the aqueous-phase hydrolysis of the Hf-O linkage by H$_3$O⁺ in the Hf(OH)$_3$-OHf(OH)$_3$ cluster representing HfO$_2$ (no further explicit waters, etchant at 1 mol/L, hydrolysis) was studied in r2SCAN-D4/SMD//B3LYP-D4 (remark: this method missed its lab check; the metal has fewer neighbors than in many solids, so may react far more easily than its film; the metal may hold too few waters; with so few waters the separated reactants lie too high, so the etchant seems too reactive; ωB97M-V's barriers on metals are below measured ones; forms with a further bridge, which can be much lower, were left out), where its Gibbs energy barrier at 25 °C (largest rise from the reactants or any minimum reached first) equals 62.9 kJ/mol and its log10 of the Eyring rate per bond in s⁻¹ (25 °C, 1 mol/L of etchant) equals 1.8.
Within r2SCAN meta-GGA, Si substituting for Ti at the coincidence interface of C54 TiSi2(001) with bcc Ta(110) (substituting for Ti 1.0 Å from the interface plane, one antisite atom per 1.18 nm², matched at 6:15 surface cells, rotated by 10.7°, Ta strained by 1.6% and 0.2%, with a the shortest axis and c the longest) (remark: not checked against measurements; an idealized interface, with no sites tried inside the Ta) is found to have a segregation energy from a substitutional site in bulk TiSi2 (negative if bound) of -3.22 eV.
Within B2GP-PLYP-D3(BJ)//ωB97X-D3(BJ), gaseous WO(NH2)⁺ (triplet, cation of: amidooxotungsten) (remark: the singlet is spin-contaminated, so the true gap may differ much; a ground state's spin is unsure) is found to have an electronic energy of the singlet relative to the triplet of 0.15 eV.
$\mathrm{H_{i}}$-$\mathrm{Pd_{Si}}$ in diamond cubic Si in Fd$\bar{3}$m, No. 227 (charge 0, spin 1/2, about C1 symmetry, nucleus: Si with 4 Si at 2.35 to 2.36 Å, 3.83 Å from the atom with the most spin) was studied in PBEsol on HSE06 geometries, where its net spin on the atom (in its Voronoi cell) equals 0.027 electrons.
Within CCSD(T)//ωB97X-D3(BJ), O⁻ formation from gaseous HCOCl by electron-induced ion-pair dissociation, leaving CHCl⁺ (remark: not checked against measurements) is found to have a thermochemical threshold energy at 0 K of 15.44 eV.
Within r2SCAN+rVV10, the reaction Zr* + 4 F* + 3 SiBr4(g) → Zr vacancy + ZrFBr3(g) + 3 SiFBr3(g) at a top Zr atom (originally bonded to 6 F) on ($\bar{1}$11)-oriented β-ZrF$_4$ surface (1.80 nm² surface cell) (remark: this method missed its lab check on which materials etch) is found to have an overall reaction energy per atom removed of 1.63 eV.
Within LAK on r2SCAN geometries, an O atom (bonded to 3 Ga; 3.16 Å from the defect) at an O vacancy (charge 0; the missing O was bonded to 1 In and 3 Ga; nearest metals Ga at 1.3 Å, In at 2.2 Å, Ga at 2.4 Å, Ga at 3.0 Å and In at 3.5 Å) in a-In-Ga-O (cation ratio In:Ga = 1:5) (remark: such values missed their lab check; a learned potential made the glass) is found to have a quadrupole coupling C_Q of ¹⁷O of 6.40 MHz.
The band of the symmetric N-H stretch of NH2 bonded to Al and Hf (one mode per cell) at the reacting site after the step N-H* + HfCl4 → N-HfCl3* + HCl on AlN(10$\bar{1}$0) fully covered with Al–NH$_2$ and N–H groups (one adsorbate per top-layer Al or N) (cell area 0.9 nm²) was studied in r2SCAN+rVV10 (remark: noisy force constants; the product may have lower forms), where its harmonic wavenumber equals 3398 cm-1, its anharmonic wavenumber (Morse estimate) equals 3238 cm-1 and its harmonic wavenumber with D in place of H equals 2458 cm-1.
Within B3LYP-D4/C-PCM with 12 explicit outer waters, aqueous [Cu(CH3S)(H2O)4]⁺ (square pyramidal, doublet, ligand bound by 1 thiol S; ligand, in any protonation state: methanethiolate) (remark: a structure keeps a stray imaginary mode) is found to have a mean bond length from Cu to the ligand's thiol S of 2.321 Å, a mean bond length from Cu to water of 2.123 Å, a number of hydrogen bonds donated to the outer waters of 8 and a number of hydrogen bonds accepted from the outer waters of 3.
Cu(dmap)2 adsorbed on Al-terminated θ-CuAl2(001) (dmap: 1-dimethylamino-2-propoxide) was studied in r2SCAN+rVV10//rev-vdW-DF2 (remark: the same calculation in rev-vdW-DF2 missed its lab check on binding energies), where its harmonic free energy of adsorption at 10 Pa (200 °C) equals -3.08 eV, its harmonic free energy of adsorption at 10 Pa (300 °C) equals -2.77 eV and its harmonic free energy of adsorption at 10 Pa (400 °C) equals -2.47 eV.
antiperovskite Sc$_3$InN in Pm$\bar{3}$m, No. 221 (r2SCAN-relaxed structure) was studied in r2SCAN meta-GGA, where its product ρλ of resistivity and mean free path (constant mean free path) equals 19.9 ×10⁻¹⁶ Ω m².
the aqueous conversion of [Ca(OH)(H2O)6]⁺ (capped trigonal prismatic, singlet) to [Ca(OH)(H2O)4]⁺ (trigonal bipyramidal, singlet) (water gained or lost referenced to the liquid) was studied in LC-ωPBE-D3(BJ)/SMD//B3LYP-D4 with no outer waters (remark: not checked against measurements), where its standard Gibbs energy change at 25 °C equals 7.2 kJ/mol.
(Ca, Ta)-codoped GaN in the rocksalt structure (16.7% and 8.33% of cation sites, respectively) (cell and ions relaxed to zero stress, single Ga$_{36}$Ca$_8$Ta$_4$N$_{48}$ SQS cell) was studied in r2SCAN+rVV10, where its mean Bader charge of Ga equals 1.65 e, its mean Bader charge of Ta equals 2.62 e, its mean Bader charge of Ca equals 1.46 e and its mean Bader charge of N equals -1.70 e.
Within r2SCAN + transition-state theory, H interstitial in amorphous InGaZnO$_4$ (mean over samples) (remark: a learned potential made the glass; the activation energy is too high, to judge by measurements) is found to have a log10 of the defect's diffusivity in cm²/s (charge +1, at 100 °C) of -18.2, a log10 of the defect's diffusivity in cm²/s (charge +1, at 200 °C) of -14.7, a log10 of the defect's diffusivity in cm²/s (charge +1, at 300 °C) of -12.4 and a log10 of the defect's diffusivity in cm²/s (charge +1, at 400 °C) of -10.8.
Within CCSD(T)//ωB97X-D3(BJ), the gas-phase dissociative ionization e⁻ + RuOI → RuO⁺ + I + 2 e⁻ (remark: not checked against measurements; some of this molecule's thresholds have a large triples correction; includes a large, rough spin-orbit shift; a ground state's spin is unsure; spin-contaminated) is found to have a thermochemical threshold energy at 0 K of 11.04 eV.
gaseous [V(NHMe)4]2 was studied in PBE0-D3(BJ) (remark: a ground state's spin is unsure), where its shortest V-N distance (centre to ligand) equals 1.858 Å, its longest V-N distance (centre to ligand) equals 2.223 Å, its intrinsic atomic orbital charge on the central V equals 1.33 e, its Bader charge on the central V equals 1.99 e and its distance between the two central atoms equals 3.201 Å.